Calculated properties

crystal, symmetry, system, theory, remark, result
orthorhombic BaF2, Pnma, missing Ba atom (v_Ba), r2SCAN with HSE06 band edges, -, (2-/-) thermodynamic transition level above the valence band edge 2.59 eV; (2-/-) thermodynamic transition level below the conduction band edge 6.53 eV
bixbyite In2O3, Ia-3, substitutional Zn impurity at the In site complexed with a missing In atom (Zn_In–v_In), DFT (r2SCAN), the host may rearrange around Zn_In–v_In(+2); the host may rearrange around Zn_In–v_In(+1), (+/2+) thermodynamic transition level above the valence band edge -0.16 eV
ordered CdTe0.2S0.8, I-4m2, "antisite Te on the Cd sublattice (Te_Cd), Wyckoff position 2a (0, 0, 0)", hybrid DFT (HSE06), further charges may be stable, (0/+) thermodynamic transition level above the valence band edge 0.31 eV; (0/+) thermodynamic transition level below the conduction band edge 1.07 eV
InAl3P4, P-43m, Mg on In's site, DD-RSH-CAM, -, (-/0) thermodynamic transition level above the valence band edge 0.25 eV; (-/0) thermodynamic transition level below the conduction band edge 2.31 eV
platinum sulfide (PtS2), R-3m, missing S atom (v_S), r2SCAN+rVV10 with HSE06 band edges, further charges may be stable, (-/0) thermodynamic transition level above the valence band edge 1.59 eV; (-/0) thermodynamic transition level below the conduction band edge 0.48 eV; (2-/-) thermodynamic transition level above the valence band edge 2.00 eV; (2-/-) thermodynamic transition level below the conduction band edge 0.07 eV
silver copper aluminum sulfide (AgCuAl2S4), I-42m, missing S atom (v_S), DD-RSH-CAM, -, (0/2+) thermodynamic transition level above the valence band edge 0.83 eV; (0/2+) thermodynamic transition level below the conduction band edge 2.46 eV; (-/0) thermodynamic transition level above the valence band edge 2.35 eV; (-/0) thermodynamic transition level below the conduction band edge 0.94 eV; (2-/-) thermodynamic transition level above the valence band edge 2.97 eV; (2-/-) thermodynamic transition level below the conduction band edge 0.32 eV
As2CuGa3Se2, P-4m2, antisite Se on the As sublattice (Se_As), DD-RSH-CAM, -, (0/+) thermodynamic transition level above the valence band edge 1.29 eV; (0/+) thermodynamic transition level below the conduction band edge 0.00 eV
delafossite CuRhO2, R-3m, interstitial H, r2SCAN with HSE06 band edges, -, (0/+) thermodynamic transition level above the valence band edge 0.48 eV; (0/+) thermodynamic transition level below the conduction band edge 1.77 eV
GaPoBr, P21/c, Mg on Ga's site, DD-RSH-CAM, further charges may be stable, (-/0) thermodynamic transition level above the valence band edge 0.87 eV; (-/0) thermodynamic transition level below the conduction band edge 1.77 eV
As2GeK2, Ibam, substitutional Sb impurity at the Ge site (Sb_Ge), r2SCAN+rVV10 with HSE06 band edges, -, (0/+) thermodynamic transition level above the valence band edge 0.70 eV; (0/+) thermodynamic transition level below the conduction band edge 0.88 eV; (-/0) thermodynamic transition level above the valence band edge 1.21 eV; (-/0) thermodynamic transition level below the conduction band edge 0.37 eV
cubic O3Y2, Ia-3, substitutional N impurity at the O site complexed with a missing O atom (N_O–v_O), PBE0, -, (2+/4+) thermodynamic transition level above the valence band edge 1.82 eV; (+/2+) thermodynamic transition level above the valence band edge 2.07 eV; (0/+) thermodynamic transition level above the valence band edge 3.90 eV; (-/0) thermodynamic transition level above the valence band edge 4.93 eV; (2-/-) thermodynamic transition level above the valence band edge 6.01 eV
zinc-blende AlAs, F-43m, substitutional C impurity at the As site complexed with a missing Al atom (C_As–v_Al), DFT (r2SCAN), C_As–v_Al can rearrange into a lower defect, (2-/-) thermodynamic transition level above the valence band edge 0.82 eV; (3-/2-) thermodynamic transition level above the valence band edge 1.11 eV